DFT results

When Zr2Pt2AlBi [I-42d] is calculated with r²SCAN, the mean on site force constant (Zr) is 189 N/m, the mean on site force constant (Pt) is 175 N/m, the mean on site force constant (Al) is 115 N/m and the mean on site force constant (Bi) is 163 N/m.

When PtGeTe [P213] is calculated with r²SCAN, the mean on site force constant (Pt) is 209 N/m, the mean on site force constant (Ge) is 159 N/m and the mean on site force constant (Te) is 178 N/m.

When Bi2(SO4)3 [C2/c] is calculated with r²SCAN, the mean on site force constant (Bi) is 155 N/m, the mean on site force constant (S) is 1182 N/m and the mean on site force constant (O) is 346 N/m.

We ran r²SCAN on CaMgNiH4 [P213] and found that its mean on site force constant (Ca) is 65 N/m, its mean on site force constant (Mg) is 106 N/m, its mean on site force constant (Ni) is 242 N/m and its mean on site force constant (H) is 70 N/m.

We ran r2SCAN+rVV10 on ordered Hg0.75Cd0.25Te [Pmn21] and found that its mean on site force constant (Hg) is 61 N/m, its mean on site force constant (Cd) is 74 N/m and its mean on site force constant (Te) is 102 N/m.

When BaLaZrN3 [P21/m] is calculated with r²SCAN, the mean on site force constant (Ba) is 91 N/m, the mean on site force constant (La) is 159 N/m, the mean on site force constant (Zr) is 313 N/m and the mean on site force constant (N) is 133 N/m.

We ran r²SCAN on Y2Pd2O7 [Fd-3m] and found that its mean on site force constant (Y) is 208 N/m, its mean on site force constant (Pd) is 562 N/m and its mean on site force constant (O) is 223 N/m.

We ran r2SCAN+U on NaUI4Cl2 [C2] and found that its mean on site force constant (Na) is 17 N/m, its mean on site force constant (U) is 250 N/m, its mean on site force constant (I) is 50 N/m and its mean on site force constant (Cl) is 59 N/m.

We ran r2SCAN+rVV10 on InSbSe [Pm] and found that its mean on site force constant (In) is 126 N/m, its mean on site force constant (Sb) is 111 N/m and its mean on site force constant (Se) is 110 N/m.

When DyAl3(BO3)4 [R32] is calculated with r²SCAN, the mean on site force constant (Dy) is 220 N/m, the mean on site force constant (Al) is 320 N/m, the mean on site force constant (B) is 645 N/m and the mean on site force constant (O) is 382 N/m.

We ran r²SCAN on Cs2LuF5 [C2/m] and found that its mean on site force constant (Cs) is 36 N/m, its mean on site force constant (Lu) is 309 N/m and its mean on site force constant (F) is 80 N/m.

We ran r²SCAN on YAu [Cmcm] and found that its mean on site force constant (Y) is 88 N/m and its mean on site force constant (Au) is 79 N/m.